First-principles data

compound, space group, system, functional, remark, result
single Cd atom inserted into an amorphous SiCN:H network with 39 at.% H, -, "in the 0 charge state, mean over the most stable site of each cell", PBEsol on r2SCAN geometries, not checked against measurements; the glass is a bond-switching model, insertion energy relative to bulk Cd 1.03 eV; solution energy referenced to the isolated Cd atom -0.16 eV
Y dissolved interstitially in amorphous silicon nitride SiN:H with 20% H, -, "charge state q = +2, electron chemical potential at midgap, average over the cells' most stable sites", DD-PBE0 on r2SCAN geometries, not checked against measurements; the glass is a bond-switching model; charge or spin leaves the guest in some cells, solution energy referenced to the isolated Y atom -4.28 eV
TiAl₃, I4/mmm, "sodium atom occupying an aluminum lattice site (Na_{Al}), lowest-energy inequivalent site", RPBE on r2SCAN geometries, not checked against measurements, "defect formation energy of dissolved Na, chemical potentials fixed by bulk Na and bulk Al 2.56 eV"
amorphous HfSiO₄ with one added Co atom, -, "charge state q = +1, electron chemical potential at midgap, average over the cells' most stable sites", HSE06 on r2SCAN geometries, not checked against measurements; a learned potential made the glass, solution energy referenced to the isolated Co atom -3.06 eV
RuAl, Pm-3m, "V_Al–B complex, B coordinated by 8 Ru and 6 Al, vacancy formation energy included, B from B₂H₆ releasing H₂, removed Al referenced to elemental Al", PBEsol on rescaled r2SCAN geometries, not checked against measurements, E_sol (no ZPE) 2.02 eV; ΔE_sol (with r2SCAN ZPE correction) 1.63 eV
Nb, Im-3m, substitutional ruthenium (Ru_{Nb}), RPBE on r2SCAN geometries, not checked against measurements, E_sol(Ru) vs. bulk Ru -0.97 eV
WSi₂, I4/mmm, "aluminum atom occupying a silicon lattice site (Al_{Si}), rich limits from the elemental reference phases or the onset of spontaneous vacancy formation, neglecting secondary compound phases", r2SCAN, not checked against measurements; may not be converged with the cell's size, dissolution energy of Al from bulk Al (W-rich) -0.59 eV; dissolution energy of Al from bulk Al (Si-rich) -0.12 eV
CuAl₂, I4/mcm, indium atom occupying an aluminum lattice site (In_{Al}), PBEsol on r2SCAN geometries, not checked against measurements, "defect formation energy of dissolved In, chemical potentials fixed by bulk In and bulk Al 0.60 eV"